DFT results

La2BiO5 (space group C2, monoclinic) | r2SCAN | second-order elastic constant C11 186 GPa | second-order elastic constant C12 58.7 GPa | second-order elastic constant C13 56.8 GPa | second-order elastic constant C22 129 GPa | second-order elastic constant C23 57.3 GPa | second-order elastic constant C33 197 GPa
NaMg4(AsO4)3 (space group I-42d, tetragonal) | r2SCAN | second-order elastic constant C11 222 GPa | second-order elastic constant C12 85.4 GPa | second-order elastic constant C13 85.0 GPa | second-order elastic constant C33 158 GPa | second-order elastic constant C44 73.7 GPa | second-order elastic constant C66 69.9 GPa
barium hexagallate (space group P63mc, hexagonal) | r2SCAN | second-order elastic constant C11 357 GPa | second-order elastic constant C12 167 GPa | second-order elastic constant C13 102 GPa | second-order elastic constant C33 266 GPa | second-order elastic constant C44 73.0 GPa
C6H16Cl2N2O3 (space group P21, monoclinic) | r²SCAN+rVV10 and r²SCAN | second-order elastic constant C44 11.0 GPa | second-order elastic constant C55 8.9 GPa | second-order elastic constant C66 10.3 GPa | second-order elastic constant C15 3.8 GPa | second-order elastic constant C25 1.6 GPa | second-order elastic constant C35 -0.2 GPa
Zn4MnTe5 (space group Cm, monoclinic) | r²SCAN+rVV10 and PBEsol+U | second-order elastic constant C44 25.9 GPa | second-order elastic constant C55 21.8 GPa | second-order elastic constant C66 16.5 GPa | second-order elastic constant C15 2.5 GPa | second-order elastic constant C25 5.8 GPa | second-order elastic constant C35 -8.2 GPa
Tb3CuSiS7 (space group P63, hexagonal) | r2SCAN | second-order elastic constant C11 138 GPa | second-order elastic constant C12 44.0 GPa | second-order elastic constant C13 55.9 GPa | second-order elastic constant C33 101 GPa | second-order elastic constant C44 41.1 GPa
o-silicon monophosphide | r²SCAN+rVV10 and r²SCAN | second-order elastic constant C11 171 GPa | second-order elastic constant C12 24.6 GPa | second-order elastic constant C13 9.7 GPa | second-order elastic constant C22 130 GPa | second-order elastic constant C23 15.0 GPa | second-order elastic constant C33 26.0 GPa
ordered Ag3Ta0.5Nb0.5S4 (space group P-4m2, tetragonal) | r²SCAN+rVV10 and r²SCAN | second-order elastic constant C11 40.3 GPa | second-order elastic constant C12 28.1 GPa | second-order elastic constant C13 10.7 GPa | second-order elastic constant C33 58.1 GPa | second-order elastic constant C44 6.1 GPa | second-order elastic constant C66 23.6 GPa
Cu2Sc2O5 (space group Pna21, orthorhombic) | r²SCAN and HSE06 | second-order elastic constant C44 64.9 GPa | second-order elastic constant C55 83.4 GPa | second-order elastic constant C66 40.1 GPa
Sn4TeS3 (space group Pm) | r²SCAN+rVV10 and r²SCAN | second-order elastic constant C11 36.8 GPa | second-order elastic constant C12 30.3 GPa | second-order elastic constant C13 17.2 GPa | second-order elastic constant C22 76.9 GPa | second-order elastic constant C23 16.1 GPa | second-order elastic constant C33 52.2 GPa
LaAsS3 (space group Pna21, orthorhombic) | r2SCAN | second-order elastic constant C44 15.7 GPa | second-order elastic constant C55 21.6 GPa | second-order elastic constant C66 32.3 GPa
Gd3FeO6 (space group Cmc21, orthorhombic) | r²SCAN+U and HSE06 | second-order elastic constant C44 52.4 GPa | second-order elastic constant C55 47.2 GPa | second-order elastic constant C66 47.2 GPa
BaSiAs2 (space group I-42d, tetragonal) | r²SCAN+rVV10 and r²SCAN | second-order elastic constant C11 111 GPa | second-order elastic constant C12 49.5 GPa | second-order elastic constant C13 30.5 GPa | second-order elastic constant C33 55.9 GPa | second-order elastic constant C44 25.2 GPa | second-order elastic constant C66 33.9 GPa
Ti2Ni2GaBi (space group I-42d, tetragonal) | r2SCAN | second-order elastic constant C11 228 GPa | second-order elastic constant C12 85.5 GPa | second-order elastic constant C13 82.1 GPa | second-order elastic constant C33 224 GPa | second-order elastic constant C44 71.8 GPa | second-order elastic constant C66 72.7 GPa
orthorhombic zinc silicon nitride (space group Pna21, orthorhombic) | r2SCAN | second-order elastic constant C11 394 GPa | second-order elastic constant C12 146 GPa | second-order elastic constant C13 95.4 GPa | second-order elastic constant C22 374 GPa | second-order elastic constant C23 115 GPa | second-order elastic constant C33 453 GPa
ZnInGaTe4 (space group I-4, tetragonal) | r²SCAN+rVV10 and r²SCAN | second-order elastic constant C11 53.0 GPa | second-order elastic constant C12 31.1 GPa | second-order elastic constant C13 24.6 GPa | second-order elastic constant C33 50.0 GPa | second-order elastic constant C44 24.7 GPa | second-order elastic constant C66 32.0 GPa
Na2BaSi2O6 (space group P21, monoclinic) | r2SCAN | second-order elastic constant C46 -5.7 GPa
KGdGeS4 (space group P21, monoclinic) | r²SCAN+rVV10 and HSE06 | second-order elastic constant C46 0.3 GPa
Nb3O7F (space group Cm, monoclinic) | r2SCAN | second-order elastic constant C44 58.7 GPa | second-order elastic constant C55 59.0 GPa | second-order elastic constant C66 108 GPa | second-order elastic constant C15 -1.8 GPa | second-order elastic constant C25 2.5 GPa | second-order elastic constant C35 -1.2 GPa
BaSi6N8 (space group Imm2, orthorhombic) | r2SCAN | second-order elastic constant C11 299 GPa | second-order elastic constant C12 96.1 GPa | second-order elastic constant C13 87.0 GPa | second-order elastic constant C22 348 GPa | second-order elastic constant C23 71.4 GPa | second-order elastic constant C33 392 GPa
dipotassium disulfide (space group P-62m, hexagonal) | r²SCAN+rVV10 and r²SCAN | second-order elastic constant C11 38.0 GPa | second-order elastic constant C12 19.4 GPa | second-order elastic constant C13 14.6 GPa | second-order elastic constant C33 30.1 GPa | second-order elastic constant C44 13.6 GPa
Ba2MgHfS5 (space group Cmc21, orthorhombic) | r²SCAN+rVV10 and r²SCAN | second-order elastic constant C11 107 GPa | second-order elastic constant C12 27.7 GPa | second-order elastic constant C13 35.7 GPa | second-order elastic constant C22 64.6 GPa | second-order elastic constant C23 36.7 GPa | second-order elastic constant C33 68.0 GPa
In2SiTe (space group I-42d, tetragonal) | r²SCAN+rVV10 and r²SCAN | second-order elastic constant C11 67.0 GPa | second-order elastic constant C12 39.5 GPa | second-order elastic constant C13 38.3 GPa | second-order elastic constant C33 70.1 GPa | second-order elastic constant C44 29.1 GPa | second-order elastic constant C66 29.7 GPa
stannite-type Cu2CoSiS4 | r²SCAN and PBEsol+U | second-order elastic constant C11 121 GPa | second-order elastic constant C12 76.3 GPa | second-order elastic constant C13 70.5 GPa | second-order elastic constant C33 121 GPa | second-order elastic constant C44 49.9 GPa | second-order elastic constant C66 55.6 GPa